Calculated properties

[r²SCAN] monoclinic Ca3Hf2ZrAs6 (space group C2/m): first-neighbor distance r(Hf–As) = 2.73 Å, first-neighbor distance r(Zr–As) = 2.75 Å, first-neighbor distance r(Ca–As) = 2.93 Å
[r²SCAN] orthorhombic KBaVO4 (space group Pnma) (remark: elastically unstable): 11 component of the elastic stiffness tensor in Voigt notation = 90.6 GPa, 12 component of the elastic stiffness tensor in Voigt notation = 33.6 GPa, 13 component of the elastic stiffness tensor in Voigt notation = 38.2 GPa, 22 component of the elastic stiffness tensor in Voigt notation = 82.2 GPa, 23 component of the elastic stiffness tensor in Voigt notation = 32.3 GPa, 33 component of the elastic stiffness tensor in Voigt notation = 92.3 GPa